DFT results

Crystal; Space group; Case; Functional; Remark; Result
Ru; P6_3/mmc; vacancy-assisted lithium migration, on the Ru sublattice, in a pair with one Ru vacancy; RPBE on r²SCAN geometries; the same calculation in r2SCAN missed its lab check on differences between solutes; "E_a for diffusion, equilibrium c_v 4.25 eV; E_a for diffusion at constant c_v 1.60 eV"
hydrogenated amorphous silicon carbonitride (SiCN:H) with 21% H (modelled as Si46N32C26H28); -; one NH3 molecule, at one cell's bottleneck, in a ring of 11 Si, 5 C and 6 N atoms, centred 1.79 Å from the nearest atom of the undisturbed glass, closest contact H to N 1.85 Å, at the transition state; r²SCAN+rVV10; "the glass is a bond-switching model; for the intact gas, which may also react with the glass"; "harmonic vibrational frequency of the guest's highest mode with the glass atoms frozen 3500 1/cm; 2nd highest harmonic frequency of the guest (host atoms fixed) 3470 1/cm; rigid-host harmonic frequency ω of guest mode 3 (in descending order of frequency) 3380 1/cm; guest harm. vib. freq. (4th highest, glass fixed) 1680 1/cm; guest harm. vib. freq. (5th highest, glass fixed) 1640 1/cm; guest harm. vib. freq. (6th highest, glass fixed) 1140 1/cm"
InP (F-43m) with Sn on 3.7% of the In sites (7.3×10²⁰ cm⁻³); -; periodic array of neutral dopants, at the undoped r2SCAN+rVV10 lattice, no spin-orbit coupling; DFT (r2SCAN); "not checked against measurements; one dopant per cell can't show mixed charge states"; number of delocalised electrons contributed per dopant 1
reaction SiBrI(g) + e⁻ → SiBr⁺(g) + I(g) + 2e⁻; -; -; r²SCAN-D4//ωB97X-D3(BJ); not checked against measurements; thermochemical threshold at 0 K 10.35 eV
non-crystalline HfO2 with 6.7 surface OH groups per square nanometer; -; reaction O-H* + Hf(MeCp)2Me(OMe) → O-Hf(MeCp)2(OMe)* + CH4 (Hf(MeCp)2Me(OMe) = methoxo(methyl)bis(methylcyclopentadienyl)hafnium), A = 1.19 nm² per cell; HSE06-D3(BJ)//r²SCAN+rVV10; "r2SCAN+rVV10 missed its lab check on barriers; a lower path may exist; one patch of a glass that a learned potential made"; "energy barrier with respect to the adsorbed state 1.19 eV; transition-state energy relative to the separated reactants -0.67 eV"
elementary step AlCl2I* + * → AlCl2* + I* on Al3Ti(110) with Al termination; -; -; r²SCAN+rVV10//rev-vdW-DF2; this method puts whole depositions too far uphill; reaction energy with each species adsorbed separately 0.06 eV
Si3N4; P63/m; β-Si3N4-type structure, in uniaxial strain normal to (0001), lateral lattice held; DFT (r2SCAN); -; "relative change in volume ΔV/V_0 under 1.2% tensile strain 1.2 %; relative change in volume ΔV/V_0 under 3% tensile strain 3.0 %; relative change in volume ΔV/V_0 under 6% tensile strain 6.0 %; relative change in volume ΔV/V_0 under 9% tensile strain 9.0 %; relative change in volume ΔV/V_0 under 12% tensile strain 12.0 %; relative change in volume ΔV/V_0 under 15% tensile strain 15.0 %"
the reaction CH2* → CH* + H* on Hf/N-terminated HfN(100); -; -; optB88-vdW//rev-vdW-DF2; "not checked against measurements; the program warned about an electronic state"; reaction energy with each species adsorbed separately 0.70 eV
the gas-phase dissociation BaF2 → BaF + F; -; -; CCSD(T)//ωB97X-D3(BJ); not checked against measurements; ΔE_diss(0 K) 6.00 eV
P segregated at the Σ3 (112)[1-10] symmetric tilt grain boundary in fcc Cu; -; one impurity atom per 0.63 nm²; RPBE; only its sign in r2SCAN was checked against measurements; solute-induced change in the work of separation per solute atom in the Rice-Wang model, lowest-energy site on either fracture surface (negative = embrittling) -0.79 eV
a-InZnO (In:Zn = 1:1); -; "Zn atom (neighbours O at 1.96, 1.98 and 2.15 Å; H at 1.61 Å; nearest metal Zn at 2.89 Å; 1.61 Å from the defect) at an O vacancy holding two H (charge 0; as two H on metals; the missing O was bonded to 2 In and 1 Zn; nearest metals Zn at 1.9 Å, In at 2.0 Å, In at 2.1 Å, In at 3.1 Å and In at 3.4 Å)"; DFT (r2SCAN); "such values missed their lab check; a learned potential made the glass; includes a lasting rearrangement of the glass"; "C_Q (e²qQ/h) of ⁶⁷Zn 33.0 MHz; η (EFG) 0.22"
near-interface P_In in an Al2O3/InP(001) stack with an In-terminated InP surface; -; 0.9 Å into the InP from interface 1, the upper cation-terminated (001) face of InP against Al2O3, at a site bonded to 3 O + 2 P; hybrid DFT (HSE06); "one site in one model; this method missed its lab check"; "(0/-1) charge transition level above the VBM of InP 1.09 eV; CTL (0/-1) depth below the InP CBM 0.23 eV; (0/-1) charge transition level above the a-Al2O3 VBM 2.82 eV; thermodynamic transition level (0/-1), energy below the conduction band minimum of amorphous Al2O3 2.62 eV"
Hf0.5Zr0.5O2 in the antipolar Pbca structure, dual-substituted on the cation sublattice with 12.5% Al and 12.5% Ta; -; σ = 0, single SQS configuration, Hf12Zr12Al4Ta4O64; DFT (PBEsol); not checked against measurements; E − E_Pca2_1 17.4 meV per formula unit
metathesis reaction SiCl(CH3)3 + AlCl3 → SiCl2(CH3)2 + Al(CH3)Cl2 in the gas phase; -; -; PBE0-D3(BJ)//ωB97X-D3(BJ); not checked against measurements; activation enthalpy at 298 K relative to the separated reactants on the singlet surface 118.4 kJ mol⁻¹
aqueous cleavage of the Si-O bond of SiF2-O in the ring SiF2O(SiH2O)3 (a cluster model of SiO2) by water (helped by H3PO4); -; microsolvated by 3 extra waters, 1 mol/L etchant, associative route; LC-ωPBE-D3(BJ)/SMD//B3LYP-D4; this method missed its lab check; "complexation free energy at 25 °C (reactant complex minus separated reactants) 19.5 kJ mol⁻¹; activation free energy from the separated reactants to the first transition state (Si–O bond formation) at 25 °C 46.0 kJ mol⁻¹; Gibbs energy change from the separated reactants to the first intermediate (adduct) at 25 °C 27.4 kJ mol⁻¹; ΔG‡ of TS2 (2 H transfers) measured from the separated reactants at 25 °C 38.9 kJ mol⁻¹; ΔG(IM2) relative to isolated reactants (adduct, T = 25 °C) 29.6 kJ mol⁻¹; ΔG‡(TS3) relative to separated reactants (Si–O scission + 2 H transfers, 25 °C) 47.8 kJ mol⁻¹"
Rh; Fm-3m; Ar trapped at a vacancy, Ar atmosphere, P = 1 bar, vacancy fraction at its equilibrium value, no compounds assumed to form; r²SCAN+rVV10 on rescaled r²SCAN geometries; not checked against measurements; "log10 of the equilibrium concentration of dissolved Ar in atoms per host atom at 100 °C -102.0; log10 of the equilibrium concentration of dissolved Ar in atoms per host atom at 400 °C -59.4; log10 of the equilibrium concentration of dissolved Ar in atoms per host atom at 800 °C -39.6"
bare W(110); -; "bis(ethylbenzene)molybdenum adsorbed on a full inhibitor layer of butanethiol (bound by BuSH → C4H9* + S* + ½ H2; 2.7 per nm²), less one molecule per cell,, 1.48 nm² cell"; transition-state theory on optB88-vdW//r²SCAN+rVV10; "not checked against measurements; a structure isn't fully relaxed; with estimated vibrations"; "Arrhenius activation energy of molecular desorption at 250 °C 1.29 eV; log10 of the molecular desorption rate constant in s⁻¹ at 150 °C 3.0; log10 of the molecular desorption rate constant in s⁻¹ at 250 °C 6.0; log10 of the molecular desorption rate constant in s⁻¹ at 350 °C 8.0"
the reaction cyclo[C(CCH)CCHCHCH]* → cyclo[C(C)CCHCHCH]* + CH* on Ni/Si-terminated NiSi(111); -; -; RPBE//rev-vdW-DF2; a much lower path may exist; activation energy from the adsorbed reactant 2.20 eV
CH3NCH* ⟶ CH3NC* + H* at the Si-terminated (011) facet of RhSi (MnP structure type, lattice constants b < a < c); -; -; harmonic transition-state theory on RPBE//rev-vdW-DF2; -; "log10 k_f(200 °C) in s⁻¹ 0.9; log10 k_f(300 °C) in s⁻¹ 3.1; log10 k_f(400 °C) in s⁻¹ 4.6; log10(k_rev/s⁻¹) at 300 °C, per site at unit coverages 7.9"
a 4-atom Sn cluster on α-cristobalite SiO2(101) with 4.9 F per nm²; -; lowest heaped or upright form; r²SCAN+rVV10; -; "closest Sn···Sn contact within the cluster 2.82 Å; shortest adsorbate–F(surface) distance 3.12 Å; net atomic charge summed over the cluster, Bader method 0.12 e; net spin magnetization of the cluster by Hirshfeld partitioning 0.0 μB; adhesion energy relative to the free cluster frozen in its supported geometry (positive = bound) 0.42 eV"
non-crystalline Al2O3 with 7.2 surface OH groups per square nanometer; -; "reaction [C4H9O3P]H* + MoO2Cl2 → [C4H9O3P]MoOCl2(OH)* at a full inhibitor layer of butylphosphonic acid (bound by BuPO3H2 + OH* → PC4H10O3* + H2O; 5.4 per nm²), supercell area 1.11 nm², p_gas = 10 Pa"; transition-state theory on HSE06-D3(BJ)//r²SCAN+rVV10; "not checked against measurements; an unconfirmed saddle; one patch of a glass that a learned potential made; the reference layer relaxed to a lower form; the slab has a lower form; with estimated vibrations"; "Arrhenius activation energy E_a with the adsorbed state as initial state, T = 400 °C 1.39 eV; log10(k/s⁻¹) from the adsorbed state at 400 °C 1.9; log10(k_−1/s⁻¹) for the reverse step at 400 °C 5.9; log10(r_fwd / s⁻¹) per site at 400 °C, reverse reaction neglected -8.0"
La3Ru8B6; Fmmm; r2SCAN-relaxed structure, a < b < c; PBEsol + Boltzmann transport with a constant mean free path; not checked against measurements; "orbital magnetoresistance with the field perpendicular to the current (three-axis average, field × mean free path = 100 T nm) 3.6 %; orbital magnetoresistance with the field perpendicular to the current (three-axis average, field × mean free path = 1000 T nm) 65 %; orbital Δρ/ρ (B ∥ I, three-axis average, Bℓ = 100 T nm) 1.4 %; orbital Δρ/ρ (B ∥ I, three-axis average, Bℓ = 1000 T nm) 20 %"
the reaction CoO(iPr-amd)* → Co(iPr-amd)* + O* on Co(0001); -; iPr-amd: N,N'-diisopropylacetamidinate; harmonic transition-state theory on rev-vdW-DF2; "this method missed its lab check on barriers; the saddle has no imaginary mode on a rigid slab; the barrier may be far too high, as the path may not begin at the reactant's lowest pose"; "log10 k_f(200 °C) in s⁻¹ 3.5; log10 k_f(300 °C) in s⁻¹ 5.1; log10 k_f(400 °C) in s⁻¹ 6.3; log10(k_rev/s⁻¹) at 300 °C, per site at unit coverages 7.2"
interstitial Cl in amorphous In-Ga-Zn oxide (In:Ga:Zn = 1:1:2); -; at a site where it rests at charge -1 as a chloride ion, with Cl bonded to In at 2.59 Å, Zn at 2.71 Å, In at 2.90 Å, Fermi level at the conduction band minimum, against ½Cl2; HISS; "a learned potential made the glass; not checked against measurements; one site in one model"; ΔE_f (charge -1) -1.73 eV
Si(100)-(2×1) slab fully Cl-capped at the dimers, one Cl per dimer atom; -; etch step (*Si)2(*SiCl)SiCl + Cl2(g) → (*Si)2SiCl2 + *SiCl2 (Cl2 breaking the Si-Si dimer bond), surface area of 1.18 nm² per cell; HSE06-D3(BJ)//r²SCAN+rVV10; not checked against measurements; "energy of adsorption before the reaction step (negative if bound) -0.19 eV; reaction energy relative to the separated reactants -1.54 eV"
TiSi2; Fddd; free-standing 2.98 nm thick (001) film, slab of 14 atomic planes, indexed with a shortest and c longest; DFT (r2SCAN); this method missed its lab check on elements' work functions; WF 3.60 eV
reaction TiOCl(g) + e⁻ → TiO⁺(g) + Cl(g) + 2e⁻; -; -; CCSD(T)//ωB97X-D3(BJ); "not checked against measurements; some of this molecule's thresholds have a large triples correction"; thermochemical threshold at 0 K 11.48 eV
S + Ni system (two neutral atoms in free space); -; lowest-lying state found, measured from the free-atom dissociation limit; scalar-relativistic Hartree-Fock; not checked against measurements; "interaction potential at an internuclear distance of 0.5 Å 860.6 eV; interaction potential at an internuclear distance of 0.6 Å 496.5 eV; interaction potential at an internuclear distance of 0.7 Å 278.2 eV; interaction potential at an internuclear distance of 0.8 Å 157.2 eV; interaction potential at an internuclear distance of 0.9 Å 93.19 eV; interaction potential at an internuclear distance of 1 Å 58.16 eV"
gas-phase dissociative ionization e⁻ + ZnH(OSiMe3) → ZnH⁺ + OSiMe3 + 2 e⁻; -; -; B2GP-PLYP-D3(BJ)//ωB97X-D3(BJ); not checked against measurements; thermochemical threshold at 0 K 12.56 eV
He + Cl system (two neutral atoms in free space); -; lowest-energy electronic state found; scalar-relativistic r²SCAN; -; "HOMO eigenvalue at an interatomic distance of 0.25 Å -2.00 eV; HOMO eigenvalue at an interatomic distance of 0.3 Å -2.64 eV; HOMO eigenvalue at an interatomic distance of 0.35 Å -3.29 eV; HOMO eigenvalue at an interatomic distance of 0.4 Å -3.53 eV; HOMO eigenvalue at an interatomic distance of 0.45 Å -3.53 eV; HOMO eigenvalue at an interatomic distance of 0.5 Å -3.45 eV"
HfF4(100) with an extra HfF4 formula unit; -; reaction Hf(C2H5)* + 3 F* → HfF3(C2H5)(g) at the added Hf atom (originally bonded to 6 F), surface area of 1.52 nm² per cell; HSE06-D3(BJ)//r²SCAN+rVV10; not checked against measurements; desorption energy of the etching product 1.69 eV
a-InGaO (In:Ga = 1:5); -; "O atom (bonded to 3 Ga; 2.92 Å from the defect) at interstitial H (charge -1; as H on metal; nearest metals Ga at 1.7 Å, In at 2.0 Å, Ga at 3.1 Å, Ga at 3.2 Å and Ga at 3.2 Å)"; HSE06 on r²SCAN geometries; "such values missed their lab check; a learned potential made the glass; usually not the lowest form at this charge; includes a lasting rearrangement of the glass"; ¹⁷O quadrupole coupling C_Q (eQV_zz/h) 4.91 MHz